DFT results

Q: What does r²SCAN+rVV10 give for KNaS₂ in P6₃/mmc?
A: The compression modulus is 25 GPa.

Q: What does r2SCAN give for NiRhAs in Pnma?
A: The heat of formation is -0.40 eV atom⁻¹.